Computed values

AM05 predicts that Sr₂MoO₅ in I4mm, tetragonal has a me* of 2.87 m0. r2SCAN+rVV10 predicts that Ti2SnPtS8 in P3m1 has a me* of 0.92 m0.